Q: What does rev-vdW-DF2 give for the band of the bend of OH bonded to Hf and Si (one mode per cell) at the reacting site after the step Hf-O-H* + ZnEt2 → Hf-O-ZnEt* + C2H6 (earlier: HfCl4 binds at O-H and loses Cl as HCl, then H2O replaces the grafted group's Cl with OH, releasing HCl (three times)) on (101)-oriented alpha-cristobalite SiO2 with 4.9 Q3 Si-OH surface sites per nm² (supercell cross-section 1.6 nm²) (remark: such values missed their lab check in r2SCAN+rVV10; the product may have lower forms)?
A: The wave number (harmonic) is 975 cm^-1.

Q: What does r2SCAN+rVV10 give for the band of the bend of OH bonded to Si (mixed with the Si-O stretch of OH bonded to Si; motion of the slab's own bonds; 5 modes per cell) at the reacting site after the step O-H* + HfCl4 → O-HfCl3* + HCl on OH-terminated Si(111) (one OH per surface Si atom) (supercell cross-section 1.2 nm²) (remark: an idealized termination; the product may have lower forms)?
A: The harmonic vibrational frequency (intensity-weighted average) is 908 cm^-1.

Q: What does HSE06 at r2SCAN's lattice give for the complex formed by a Ta atom occupying a Hf lattice site and the H interstitial in polar orthorhombic HfO2 in Pca2_1 (charge -2, C1 symmetry, local vibrational mode: the 3rd highest of 3)?
A: The wave number within the harmonic approximation is 880 cm^-1.

Q: What does rev-vdW-DF2 give for the band of the rock of CH3 bonded to C (mixed with the twist of CH2 bonded to C and Ir; the lower in wavenumber of 2 such; 2 modes per cell) at the reacting site before the step Et* + H* → C2H6 (earlier: C2H6 dissociates at a bond to H) on clean Ir(111) surface (supercell cross-section 1.0 nm²) (remark: such values missed their lab check in r2SCAN+rVV10)?
A: The harmonic vibrational frequency (intensity-weighted average) is 917 cm^-1.

Q: What does rev-vdW-DF2 give for the band of the symmetric N-H stretch of weakly hydrogen-bonded NH2 bonded to Ga and Hf (one mode per cell) at the reacting site after the step N-H* + HfCl4 → N-HfCl3* + HCl on GaN(10-10) fully covered with Ga–NH2 and N–H groups (one adsorbate per top-layer Ga or N) (supercell cross-section 1.0 nm²) (remark: the product may have lower forms)?
A: The wave number (harmonic) is 3296 cm^-1.

Q: What does r2SCAN+rVV10 give for the band of the rock of CH3 bonded to Si (mixed with the rock of CH3 bonded to Mo and Si; the higher in wavenumber of 2 such; one mode per cell) at the reacting site after the step SiHMe3 → SiMe3* + H* on clean Mo(110) surface (supercell cross-section 1.1 nm²) (remark: such values missed their lab check in r2SCAN+rVV10; the product may have lower forms)?
A: The wave number (harmonic) is 825 cm^-1 and the harmonic frequency with H replaced by D is 661 cm^-1.

Task: estimate the DFT-PBEsol result for the band of the free N-H stretch of hydrogen-bonded NH2 bonded to Si (one mode per cell) at the reacting site before the step N-HfCl(NH2)2* + NH3 → N-Hf(NH2)3* + HCl (earlier: HfCl4 binds at N-H and loses Cl as HCl, then NH3 replaces the grafted group's Cl with NH2, releasing HCl (twice)) on β-Si3N4(0001) with 6.0 NH2 and 6.0 NH per nm² (1.5 nm² cell) (remark: such values missed their lab check in r2SCAN+rVV10).
Answer: wave number (harmonic) 3472 cm^-1

Q: What does DFT-PBEsol give for the band of the bend of OH bonded to Ga and In (the highest in wavenumber of 4 such; one mode per cell) at the reacting site before the step O-H* + O-WF5* → (O)2WF4* + HF (earlier: WF6 binds at O-H and loses F as HF) on amorphous InGaZnO4 with a surface OH density of 6.9 nm⁻² (supercell cross-section 1.2 nm²) (remark: such values missed their lab check in r2SCAN+rVV10; one small patch, and a learned potential made the glass)?
A: The wave number (harmonic) is 1127 cm^-1.

Task: estimate the r2SCAN+rVV10 result for the band of the symmetric C-H stretch of CH3 bonded to Pt (2 modes per cell) at the reacting site after the step Pt(MeCp)Me3 → Pt(MeCp)Me2* + Me* on Ru(0001) with hcp-site O at one-quarter-monolayer coverage in a (2×2) arrangement (supercell cross-section 1.0 nm²) (remark: such values missed their lab check in r2SCAN+rVV10; the product may have lower forms).
Answer: harmonic vibrational frequency (intensity-weighted average) 2999 cm^-1, band position with Morse anharmonic correction 2866 cm^-1 and harmonic frequency with H replaced by D 2145 cm^-1

Q: What does DFT-PBEsol give for the band of the symmetric Si-C stretch of CH3 bonded to Si (one mode per cell) at the reacting site after the step O-H* + SiMe3(NMe2) → O-SiMe3* + HNMe2 on hydroxylated α-Al2O3(1-102) (4.1 terminal OH/nm², 4.1 bridging OH/nm²) (supercell cross-section 1.2 nm²) (remark: such values missed their lab check in r2SCAN+rVV10; the product may have lower forms)?
A: The wave number (harmonic) is 619 cm^-1.